First-principles data

Calculations on an O atom (in C9H17HfN2O3; bonded to 2 O) of the adsorbed product of the step O-Hf(C5H5)(NMe2)2* + O3 → O-Hf(C5H5)(NMe2)(NMeCH2-OOOH)* (earlier: HfCp(NMe2)3 binds at O-H and loses NMe2 as HNMe2) on hydroxylated (-111) surface of monoclinic HfO2 with 2.3 terminal and 2.3 bridging OH groups per nm² (coverage 0.76 per nm²) with PBEsol ΔSCF on r2SCAN+rVV10 geometries (remark: not checked against measurements; the product may have lower forms; less sure, as electrons probably drifted into a level that the hole pulls down) yield a core-level O 1s binding-energy shift (relative to O bonded to 2 O in gaseous O3) of -7.37 eV.

Calculations on SiBr2(ads) on hex. MoSi2(10-11) (Si-term.) with r2SCAN+rVV10//rev-vdW-DF2 (remark: the same calculation in rev-vdW-DF2 missed its lab check on binding energies; some starts fell apart, so it may be short-lived) yield a harmonic-oscillator adsorption free energy at 10 Pa, 200 °C of -1.43 eV, a harmonic-oscillator adsorption free energy at 10 Pa, 300 °C of -1.17 eV and a harmonic-oscillator adsorption free energy at 10 Pa, 400 °C of -0.91 eV.

With r2SCAN+rVV10, we obtain for (1,5-cyclooctadiene)(ethylcyclopentadienyl)iridium adsorbed on Ir(111), with a quarter layer of O in fcc hollows (2×2) (coverage 0.98 per nm², intact) a shortest bond from adsorbate C to surface Ir of 2.12 Å, a largest C-H bond length change, adsorbed minus free molecule of 0.110 Å, a largest Ir-C bond length change, adsorbed minus free molecule of 0.066 Å and a largest change in C–C bond distance upon adsorption of 0.049 Å.

With PBEsol on r2SCAN+rVV10 geometries, we obtain for a tetragonal P4mm PbTiO3(001) ferroelectric capacitor with Cu(001) electrodes under short-circuit boundary conditions (17 cation planes thick, ending in PbO, fcc Cu strained to fit the film, abrupt single-domain model) (remark: the same calculation in HSE06 missed its lab check; the electrode is strained by up to 8.7%; a band edge is near the Fermi level in r2SCAN+rVV10, so carriers may spill into the film) a Schottky barrier for electrons Φ_Bn (P away from the contact) of 1.15 eV, an electron barrier height for polarization directed toward the interface of 0.13 eV, a hole barrier height for polarization directed away from the interface of 0.51 eV and a hole SBH at the interface on the head side of the polarization vector of 1.53 eV.